Computed values

[r2SCAN+D3(BJ)] S7 Se1 Ti2 W2 [P3m1], +3% biaxial strain in the (0001) plane, other dimensions held: density of states N(E) averaged over approximately E_F ± 0.4 eV = 0.303 states/eV per atom, strain energy per atom = 26.11 meV atom⁻¹, average in-plane stress (tensile positive) = 6.964 GPa
[TPSS] Zr4CN [Cmmm], -2% biaxial strain in the (010) plane: density of states N(E) averaged over approximately E_F ± 0.2 eV = 0.617 states/eV per atom, strain energy per atom = 16.01 meV atom⁻¹, average in-plane stress (tensile positive) = -7.870 GPa
[HSEsol] Ir1 V1 [P2_1/m]: density of states N(E) averaged over approximately E_F ± 0.2 eV = 0.682 states/eV per atom, average Fermi velocity = 4.356 10⁵ m/s
[DFT-PBEsol] Se3 Te1 Zn4 [Cm]: lowest q = 0 optical phonon frequency ν_opt (minus sign if imaginary) = 45.20 cm^-1
[DFT-HSE06] Cd1 Se1 [R3m], on the lattice of CdS: theoretical E_gap = 1.83 eV; vs experiment: unstrained Cd1 Se1 (phase not stated): band gap = 1.73 eV (bulk macrocrystals)
[DFT-r2SCAN] CaAu2 [Imma]: λ_ep = 0.324, mean free path of electrons at 300 K = 12.80 nm
[DFT-PBEsol] Sc1 Ti1 W4 [F-43m]: Hill-averaged Poisson ratio = 0.328, polycrystalline P-wave velocity = 4.939 km s⁻¹, transverse sound velocity v_t of the polycrystalline aggregate = 2.498 km s⁻¹, Debye temperature Θ_D from the average sound velocity = 321.6 K
[vdW-DF-C09] LaAuOSe [P4/nmm]: volume per atom = 19.3 A^3/atom
[DFT-PBEsol] orthorhombic LaGaO3 [Pnma], -0.75% biaxial strain in the (001) plane: static dielectric constant ε_0 = 26.7; vs experiment: unstrained LaGaO3 (orthorhombic perovskite, Pnma): static permittivity = 26
[MACE-MPA-0 (machine-learned potential)] SnGe2SeTeS [Cm]: ΔH_f = -0.24 eV atom⁻¹
[optB86b-vdW] Mg2 N3 Ta1 [C2/c]: harmonic average of the effective mass of holes over crystal directions = 0.604 m0
[MACE-MPA-0 (machine-learned potential)] Al2 B1 In1 Sb4 [R3m]: second-order elastic constant C44 = 18.21 GPa, Hill-averaged Poisson ratio = 0.328, empirical Vickers hardness estimate = 3.077 GPa, polycrystalline P-wave velocity = 4.049 km s⁻¹, transverse sound velocity v_t of the polycrystalline aggregate = 2.050 km s⁻¹, Debye temperature Θ_D from the average sound velocity = 223.9 K
[PBEsol+DMFT] Mo1 Nb2 Ru1 [Fm-3m]: long-time d-shell moment in the paramagnet (maximum over sites) = 0.052 μ_B, instantaneous d-shell moment (maximum over sites) = 1.716 μ_B, mass enhancement factor = 1.102
[RPA@r2SCAN] Mo2CuRh [Pmm2] (remark: doubtful: it includes the strain energy of another functional's geometry): ΔH_f = 0.03 eV atom⁻¹
[TM] Al3 Co1 Ge2 Sc3 [P-62m]: density of states N(E) averaged over approximately E_F ± 0.4 eV = 0.347 states/eV per atom
[DFT (LDA)] Mg2InN [P63/mmc]: volume per atom = 16.6 A^3/atom
[DFT-HSE06] C1 Nb2 [P-3m1]: volume per atom = 13.9 A^3/atom
[MACE-MPA-0 (machine-learned potential)] Cd2 Ti1 [P6/mmm]: ΔH_f = 0.08 eV atom⁻¹
[PET-MAD-S 1.6 (machine-learned potential)] Ba6 Cd2 In3 Na1 [Immm]: volume per atom = 39.2 A^3/atom
[DFT-HSE06] Ga1 Na3 O8 P2 [C2/m]: theoretical E_gap = 6.05 eV
[DFT-HSE06] Mg1 O4 Sn3 [Pmm2] (remark: doubtful: it includes the strain energy of another functional's geometry): ΔH_f = -1.48 eV atom⁻¹
[DFT-PBEsol] Mo5 Ta2 Ti1 [I4/mmm]: volume per atom = 15.8 A^3/atom
[WC] Al1 Hf2 N1 [C2/m]: density of states N(E) averaged over approximately E_F ± 0.4 eV = 0.355 states/eV per atom
[rigid-ion Morse (force field)] SrAl2O4 [Pnma]: lowest q = 0 optical phonon frequency ν_opt (minus sign if imaginary) = -46.21 cm^-1
[PET-MAD-S 1.6 (machine-learned potential)] NbW2RuN4 [P3m1]: bulk modulus B = 272 GPa
[DFT-HSE06] C2 Na1 Pd1 Rb1 [P3m1]: volume per atom = 23.5 A^3/atom
[HSEsol] MoNi2 [Fd-3m] (remark: doubtful: a missing or small moment may come from starting with too little spin, or none): volume per atom = 11.5 A^3/atom
[SevenNet-0+D3(BJ) (machine-learned potential)] F6 Re1 Sr1 [R-3] (remark: doubtful: it relaxed to a cell whose proportions differ from the given one's by over 8%): arithmetic mean of the Voigt and Reuss shear moduli = 6.95 GPa, isotropic Young's modulus in the Voigt–Reuss–Hill (VRH) scheme = 17.51 GPa, second-order elastic constant C11 = 17.00 GPa, second-order elastic constant C12 = 4.74 GPa, second-order elastic constant C13 = 12.57 GPa, second-order elastic constant C33 = 29.37 GPa
[DFT-HSE06] Ru1 Si2 Ti2 [Immm] (remark: without LO-TO splitting): highest-frequency Γ mode without LO–TO splitting = 517 cm^-1
[MS0] Mo1 Nb1 Si8 W2 [Cmmm]: ΔH_f = -0.21 eV atom⁻¹
[DFT-r2SCAN] Ca3 Cd1 O4 [Pmmm], -1% biaxial strain in the (001) plane: volume per atom = 13.4 A^3/atom
[DFT-r2SCAN] Ga1 Ru3 [Fm-3m]: net magnetic moment μ = 0.66 μB/atom